orthorhombic In₃AlSb₂As₂ (Pmm2, #25); LDA; mixing energy relative to In₃AlAs₄ and In₃AlSb₄ in the Pmm2 structure: 22.35 meV/atom
monoclinic In₃AlSbAs₃ (Pm, #6); r²SCAN+SOC; mixing energy relative to In₃AlAs₄ and In₃AlSb₄ in the Pmm2 structure: 16.70 meV/atom